{"compound": "2H-TaS2", "system": "+3% uniaxial deformation along [11-20]", "method": "LDA", "near-Fermi-level density of states (DOS, window half-width ≈ 0.2 eV) [states/eV per atom]": 0.783, "strain energy per atom [meV atom⁻¹]": 8.714, "uniaxial stress σ (positive in tension) [GPa]": 5.139}
{"compound": "CoIrSi4", "space_group": "R-3m", "method": "MS0", "near-Fermi-level density of states (DOS, window half-width ≈ 0.2 eV) [states/eV per atom]": 0.318}
{"compound": "Hf3TiC4", "space_group": "Cmmm, no. 65", "method": "HSE06", "near-Fermi-level density of states (DOS, window half-width ≈ 0.2 eV) [states/eV per atom]": 0.093, "Hill shear modulus [GPa]": 200.1, "Young's modulus E in the Hill approximation [GPa]": 474.0, "VRH Poisson's ratio": 0.185, "polycrystalline longitudinal sound velocity [km s⁻¹]": 6.853, "polycrystalline transverse sound velocity [km s⁻¹]": 4.262}
{"compound": "MgY3O", "space_group": "Pm-3m, no. 221", "method": "SCAN", "near-Fermi-level density of states (DOS, window half-width ≈ 0.2 eV) [states/eV per atom]": 0.494}
{"compound": "VN2S6", "space_group": "R3, no. 146", "system": "+2.25% (0001) biaxial strain", "method": "SOGGA11", "near-Fermi-level density of states (DOS, window half-width ≈ 0.2 eV) [states/eV per atom]": 0.374}
{"compound": "LuScZnIn", "space_group": "I4/mmm, no. 139", "system": "+3% equibiaxial strain in (110), other strain components zero", "method": "PBEsol", "near-Fermi-level density of states (DOS, window half-width ≈ 0.2 eV) [states/eV per atom]": 0.752, "strain energy per atom [meV atom⁻¹]": 17.60, "average in-plane stress (tensile positive) [GPa]": 4.213}
{"compound": "PtCoSi", "space_group": "P4/nmm, no. 129", "method": "r²SCAN", "near-Fermi-level density of states (DOS, window half-width ≈ 0.2 eV) [states/eV per atom]": 0.691, "orientationally averaged unscreened plasma frequency [eV]": 3.918, "free-carrier plasma energy in the ab plane [eV]": 3.797, "free-carrier plasma energy in the c direction [eV]": 4.149, "directionally averaged resistivity–mean free path product [10⁻¹⁶ Ω m²]": 11.98, "ab-plane ρ × λ [10⁻¹⁶ Ω m²]": 12.72}
{"compound": "Ba2SrCaAu", "space_group": "P4/mmm, no. 123", "method": "vdW-DF-cx", "near-Fermi-level density of states (DOS, window half-width ≈ 0.2 eV) [states/eV per atom]": 0.659}
{"compound": "AlB2-type ZrB2", "system": "-0.8% uniaxial deformation along [1-100]", "method": "AM05", "near-Fermi-level density of states (DOS, window half-width ≈ 0.2 eV) [states/eV per atom]": 0.100}
{"compound": "Mg2Ge3", "space_group": "Pnnm", "method": "TPSS", "near-Fermi-level density of states (DOS, window half-width ≈ 0.2 eV) [states/eV per atom]": 0.344}
{"compound": "PdSnSe2", "space_group": "R-3m", "method": "BLYP", "near-Fermi-level density of states (DOS, window half-width ≈ 0.2 eV) [states/eV per atom]": 0.734, "Fermi velocity averaged over the Fermi surface [10⁵ m/s]": 5.820}
{"compound": "CdRuPdIn", "space_group": "F-43m, no. 216", "method": "r²SCAN", "near-Fermi-level density of states (DOS, window half-width ≈ 0.2 eV) [states/eV per atom]": 0.432, "Fermi velocity averaged over the Fermi surface [10⁵ m/s]": 5.190}